DFT results

| formula | case | theory | remark | result |
|---|---|---|---|---|
| Ga-Zn-O in the amorphous phase (Ga:Zn at. ratio 2:1) | Ga atom (bonded to 4 O; 2.02 Å from the defect) at an O vacancy (charge +2; the missing O was bonded to 3 Ga; nearest metals Ga at 2.0 Å, Ga at 2.5 Å, Ga at 3.1 Å, Ga at 3.5 Å and Ga at 3.5 Å) | r²SCAN | such values missed their lab check; a learned potential made the glass; the sign means little, as η is near 1 | ⁷¹Ga quadrupolar coupling constant C_Q -28.5 MHz; asymmetry parameter of the nuclear quadrupole interaction 1 |
| Ga-Zn-O in the amorphous phase (Ga:Zn at. ratio 5:1) | Ga atom (bonded to 5 O at 1.90 to 1.96 Å) (the higher in coupling of 2 such), defect-free, melt-quenched sample 4 | r²SCAN | such values missed their lab check; a learned potential made the glass | ⁷¹Ga quadrupolar coupling constant C_Q 19.3 MHz; asymmetry parameter of the nuclear quadrupole interaction 0.39 |
| amorphous Ga-Zn oxide (Ga:Zn = 1:1) | Ga atom (bonded to 4 O; 3.13 Å from the defect) at an O vacancy holding one H (charge -1; as H on metal; the missing O was bonded to 1 Ga and 3 Zn; nearest metals Ga at 1.8 Å, Zn at 2.6 Å, Zn at 2.6 Å, Zn at 2.7 Å and Ga at 2.8 Å) | LAK on r2SCAN geometries | such values missed their lab check; a learned potential made the glass; metals trap two of the electrons; includes a lasting rearrangement of the glass | ⁷¹Ga quadrupolar coupling constant C_Q 14.2 MHz |
| amorphous Ga$_2$O$_3$ (a-Ga$_2$O$_3$) | Ga atom (bonded to 5 O; 3.34 Å from the defect) at an O vacancy holding two H (charge +2; as one H on metal and a hydroxyl; the missing O was bonded to 3 Ga; nearest metals Ga at 1.9 Å, Ga at 2.3 Å, Ga at 2.5 Å, Ga at 2.7 Å and Ga at 2.9 Å) | HSE06 on r2SCAN geometries | such values missed their lab check; a learned potential made the glass | ⁷¹Ga quadrupolar coupling constant C_Q 9.9 MHz |
| In-Ga-O in the amorphous phase (In:Ga at. ratio 1:5) | Ga atom (bonded to 4 O; 2.53 Å from the defect) at interstitial H (charge -1; as a hydroxyl; nearest metals Ga at 2.3 Å, Ga at 2.5 Å, Ga at 2.6 Å, Ga at 2.7 Å and Ga at 2.7 Å) | LAK on r2SCAN geometries | such values missed their lab check; a learned potential made the glass; metals trap two of the electrons, and in HSE06 such forms are almost never as stable as charge +1; includes a lasting rearrangement of the glass | ⁷¹Ga quadrupolar coupling constant C_Q -15.7 MHz |
| amorphous In-Ga-Zn oxide (In:Ga:Zn = 1:4:1) | Ga atom (bonded to 4 O; to 5 O without the defect; 3.96 Å from the defect) at an O vacancy holding one H (charge -1; as H on metal; the missing O was bonded to 1 In and 3 Ga; nearest metals Ga at 1.8 Å, Ga at 2.0 Å, In at 2.5 Å, Ga at 2.5 Å and Ga at 3.1 Å) | HSE06 on r2SCAN geometries | such values missed their lab check; a learned potential made the glass; metals trap two of the electrons, and in HSE06 such forms are almost never as stable as charge +1 | ⁷¹Ga quadrupolar coupling constant C_Q -17.6 MHz |